First-principles data

- RhWO5 [Pmma]: HSE06 N(E) within ~0.4 eV of E_F 0.091 states/eV per atom, spin polarisation in the vicinity of the Fermi level -66.91 %, highest spin magnetic moment among all atomic sites 0.581 μ_B
- Sc5TiAs6 [C2/m]: HSE06 N(E) within ~0.4 eV of E_F 0.228 states/eV per atom
- Pt3NiAl5 [P3m1, trigonal]: LDA N(E) within ~0.4 eV of E_F 0.532 states/eV per atom
- Y5As3 [P63/mcm]: PBEsol N(E) within ~0.4 eV of E_F 0.712 states/eV per atom